At the r²SCAN level, NiFe₂Pt (R3̄m, #166) shows a volume of 12.8 Å³/atom.